PET-OMAD-S (machine-learned potential) predicts that a neutral tin-on-sulfur antisite in S6SnTa3 (space group P63/mcm, #193) (40-site supercell, all Δμ = 0 relative to the elemental phases) has a defect formation energy of 3.0 eV.

MACE-MPA-0+D3(BJ) (machine-learned potential) gives a neutral gallium-on-indium antisite (site 1 of 3) in Al4GaIn7N12 (space group P3m1, #156) (24-site supercell, all Δμ = 0 relative to the elemental phases) a defect formation energy of -1.2 eV.